Computed values

Q: What does MACE-MPA-0 (machine-learned potential) give for CsK2OsO4 (100) [No. 119] (16.0 Å film)?
A: The γ_surf is 0.35 J m-2.

Task: estimate the LDA result for lanthanum on the vanadium site (12-fold site) in V5Se4 [No. 87] (1 in 15).
Answer: electronic DOS in a window of about ±0.4 eV centered on the Fermi energy 0.907 states/eV per atom

Q: What does SOGGA give for SnGe (100) [No. 4] (12.6 Å film, hydrogen-capped) (remark: doubtful: it includes the strain energy of another functional's geometry)?
A: The γ (relative to bulk and molecular H2) is 0.555 J m-2.

Q: What does r²SCAN give for zirconium on the indium site (site 2 of 6) in In2NP [No. 156] (1 in 18)?
A: The a is 3.852 Å, the lattice parameter c is 19.13 Å, the mean distance between the dopant and the closest atom is 2.021 Å and the relative change in volume per atom is 0.735 %.

Q: What does EAM (force field) give for Ta2WPt [Ama2]?
A: The mean atomic volume is 17.5 A^3/atom.

Q: What does LDA give for cadmium on the zinc site in antiperovskite Co3ZnC (12.5% Cd)?
A: The electronic DOS in a window of about ±0.4 eV centered on the Fermi energy is 1.110 states/eV per atom, the degree of spin polarisation around EF is -17.60 %, the net spin magnetic moment per cell is 5.109 μ_B and the largest local magnetic moment (spin contribution) is 0.236 μ_B.

Q: What does r²SCAN give for HfMoAs (10-10) [No. 189] (12.2 Å film)?
A: The γ_surf is 2.12 J m-2.

Task: estimate the PBEsol result for Au3Cu13 [Amm2].
Answer: electronic DOS in a window of about ±0.4 eV centered on the Fermi energy 0.295 states/eV per atom

Q: What does r²SCAN give for a neutral Sc-on-Al antisite in Sc3AlN4 [P2/m] (32-atom cell)?
A: The average nearest-neighbor outward relaxation at the defect site is 0.067 Å and the maximum host-atom displacement Δr_max is 0.089 Å.

Q: What does r²SCAN+D3(BJ)-ATM give for neutral interstitial oxygen in Ti8PdSi2Sb4 [No. 5] (30-atom cell)?
A: The electronic DOS in a window of about ±0.4 eV centered on the Fermi energy is 0.708 states/eV per atom.

Task: estimate the r²SCAN result for Pt5GaAs [No. 123].
Answer: a 3.951 Å and lattice parameter c 7.057 Å

Task: estimate the r²SCAN result for NiO2F (110) [No. 20] (4.0 Å film).
Answer: E_vac − EF 5.79 eV

Task: estimate the PBEsol result for Ag2Cu3In [No. 8] (remark: without LO-TO splitting).
Answer: ω_max(Γ) 210 cm-1

Q: What does HSE06 give for Y4BiTe3 [No. 65]?
A: The mean atomic volume is 29.5 A^3/atom.

Q: What does r²SCAN give for antimony oxysulfide (110) [No. 36] (14.8 Å film) (remark: doubtful: it includes the strain energy of another functional's geometry)?
A: The γ_surf is 0.05 J m-2.

Q: What does r²SCAN+D3(BJ) give for AlGaS2I2 [Pc]?
A: The formation energy per atom is -1.01 eV/atom.